Br6 Ca2 Hg1 (space group R-3, #148); rev-vdW-DF2; net moment: 0.00 μB/atom
NeWS2 (space group P-6m2); r²SCAN+D4; net moment: 0.00 μB/atom
Ag3 Nb1 Se4 (space group P-43m, #215); r²SCAN+rVV10; net moment: 0.00 μB/atom
Ir2 Mg1 Sb2 Zr1 (space group P-4m2, #115); r²SCAN; net moment: 0.00 μB/atom
NiSbTe (space group P213); r²SCAN; net moment: 0.00 μB/atom
Cs2 I6 Th1 (space group Fm-3m, #225); r²SCAN+rVV10; net moment: 0.00 μB/atom
Ag9 Ga1 S6 (space group P213, #198); r²SCAN+rVV10; net moment: 0.00 μB/atom
O2 Sb1 Tl1 (space group I-4, #82); r²SCAN+rVV10; net moment: 0.00 μB/atom
Pt3 Te2 (space group R32, #155); r²SCAN; net moment: 0.00 μB/atom
BaSrCu4Se4 (space group Pmn21); r²SCAN+rVV10; net moment: 0.00 μB/atom
F4 Hg1 Rb2 (space group I4/mmm, #139); rev-vdW-DF2; net moment: 0.00 μB/atom
As2 Cd1 Ni4 (space group P42/mnm, #136); r²SCAN; net moment: 0.00 μB/atom
LaAl (space group Cmcm); GGA-PBE; net moment: 0.00 μB/atom
Ce1 Os4 Zr1 (space group P-3m1, #164); GGA-PBE; net moment: 0.00 μB/atom
B4 Cd1 Ni4 (space group Pmmn, #59); r²SCAN; net moment: 0.00 μB/atom
A15 niobium-three-tin; r²SCAN (remark: the magnetic order is undecided); net moment: 0.13 μB/atom
VWSi4 (space group F222); r²SCAN (remark: the magnetic order is undecided); net moment: 0.13 μB/atom
Nd2 Ni1 Sb2 (space group P-4m2, #115); r²SCAN (remark: 4f moments left out); net moment: 0.00 μB/atom
Hf1 Pb1 Pt1 (space group Cmcm, #63); r²SCAN+rVV10; net moment: 0.00 μB/atom
CsBaBiF6 (space group P21/m); r²SCAN; net moment: 0.00 μB/atom
Li3 Te2 (space group P4/nmm, #129); r²SCAN; net moment: 0.00 μB/atom
Ac2Ir5B4 (space group Fmmm); GGA-PBE; net moment: 0.00 μB/atom
CsRb2BN2 (space group Cmcm); r²SCAN+rVV10; net moment: 0.00 μB/atom
Be1 K4 O4 Zn1 (space group I222, #23); r²SCAN; net moment: 0.00 μB/atom
Ni2 Tb2 Th1 (space group C2/m, #12); r²SCAN (remark: 4f moments left out); net moment: 0.11 μB/atom
S1 Se1 Th2 (space group R-3m, #166); r²SCAN; net moment: 0.00 μB/atom
CsCl-type ZrOs; GGA-PBE; net moment: 0.00 μB/atom
Pb2CdF6 (space group P21/c); r²SCAN; net moment: 0.00 μB/atom
B2 C2 Ca1 (space group I4/mcm, #140); r²SCAN+rVV10; net moment: 0.00 μB/atom
Mg2 Sc1 (space group P4/nmm, #129); r²SCAN (remark: the magnetic order is undecided); net moment: 0.14 μB/atom
ThAl2 (space group P6/mmm); GGA-PBE; net moment: 0.00 μB/atom
Lu1 Si2 Ti4 Y1 (space group Amm2, #38); r²SCAN; net moment: 0.00 μB/atom